Computed values

## bare Co(0001) surface, adsorbed atomic H, surface coverage 1.19 nm⁻²
r2SCAN on r2SCAN+rVV10 geometries results
work function with the adsorbate present: 5.02 eV

## bare C54-TiSi2(001), intact adsorbed H2O, coverage 0.64 per nm²
r2SCAN on r2SCAN+rVV10 geometries results
remark: the thin slab distorts; the surface is metastable, as it has a lower form
work function with the adsorbate present: 3.47 eV

## Ir(111)-(2×2) with 0.25 ML of O in fcc sites, reacted N2O (split into N2 (on Ir) and O (on Ir)), surface coverage 0.98 nm⁻²
r2SCAN on r2SCAN+rVV10 geometries results
remark: other products may be lower
work function with the adsorbate present: 5.80 eV

## bare Rh(111), reacted InCl3 (split into ClIn (on Rh) and 2 × Cl (on Rh)), coverage 1.01 per nm²
r2SCAN on r2SCAN+rVV10 geometries results
remark: other products may be lower
work function with the adsorbate present: 5.57 eV